| Formula | Symmetry | Case | Theory | Remark | Result |
|---|---|---|---|---|---|
| tetragonal copper dialuminide | I4/mcm, tetragonal | solute Ti atoms, chemical-potential range limited by precipitation of the pure elements or by vacancies forming spontaneously, without other compounds as competing phases | RPBE on r2SCAN geometries | the same calculation in r2SCAN missed its lab check | activation energy for Al-vacancy-mediated diffusion at equilibrium under Cu-rich conditions, referenced to the most stable site 1.67 eV; equilibrium Ea for Al-vacancy-assisted diffusion from the ground-state site, Al-rich 1.90 eV |
| Al3Sc | Pm-3m | dissolved Pd, rich limits set by the pure elements or spontaneous vacancies, ignoring other compounds | r2SCAN | this method missed its lab check | equilibrium Ea for Al-vacancy-assisted diffusion from the ground-state site, Al-rich 2.91 eV; activation energy for Al-vacancy-mediated diffusion at equilibrium under Sc-rich conditions, referenced to the most stable site 2.26 eV |
| tetragonal titanium trialuminide | I4/mmm, tetragonal | solute Sn atoms, chemical-potential range limited by precipitation of the pure elements or by vacancies forming spontaneously, without other compounds as competing phases | r2SCAN | this method missed its lab check; this route is in doubt | activation energy for Al-vacancy-mediated diffusion at equilibrium under Ti-rich conditions, referenced to the most stable site 2.71 eV; equilibrium Ea for Al-vacancy-assisted diffusion from the ground-state site, Al-rich 3.29 eV |